formula, space group, case, theory, remark, ionization energy [eV], experiment
ordered AuBr0.5I0.5, -, 2D sheet, hybrid DFT (HSE06), doubtful, 5.30, -
SrCaMgAsSb (100) surface, "Cmc21, no. 36", film 9.0 angstroms in thickness, TPSS, -, 3.67, -
half-Heusler NbCoGe (110) surface, -, film 10.0 angstroms in thickness, HISS, -, 4.46, -
Cs2SrSn2S4 (110) surface, "C2/m, no. 12", film 7.9 angstroms in thickness, DFT-PBEsol, -, 4.25, -
LiIO3 (lithium iodate), "P63, no. 173", "(10-10) surface plane, film 14.0 angstroms in thickness", SCAN, -, 6.78, -
ordered WSe0.5Te1.5, "Cm, no. 8", "2D sheet, layer count 2", r2SCAN+SOC, doubtful, 4.24, -
FeTeO3F, P21/c, "(001) surface, 12.3 Å film", DFT (r2SCAN), not the ground state, 5.83, -
TlAsTe2, R3m, "(11-20) surface, 6.2 Å film", hybrid DFT (HSE06), -, 5.05, -
wurtzite aluminium arsenide (11-20) surface, -, film 18.0 angstroms in thickness, rSCAN, -, 5.62, AlAs (F-43m): ionisation energy = 6 eV
Pt3NiO8, "R-3m, no. 166", "2D sheet, layer count 2", rVV10, -, 7.38, -
Ca2HgBr6, C2/m, "sheet, 1 layer", rVV10, -, 7.26, -
1T-Li2NiO2 (0001) surface, -, film 4.9 angstroms in thickness, DFT-PBEsol, -, 2.39, -
SrI2 (strontium diiodide), "R-3m, no. 166", "2D sheet, layer count 3", rVV10, -, 6.64, -
CaTiO3 (calcium titanium trioxide), "R-3, no. 148", "(10-11) surface plane, film 13.1 angstroms in thickness", DFT (LDA), -, 5.25, -
Sn4OF6 (010) surface, "P212121, no. 19", film 10.7 angstroms in thickness, DFT (r2SCAN), -, 5.77, -
LaCoO3, Pnma, "(100) surface, 5.3 Å film", DFT (r2SCAN), -, 4.79, -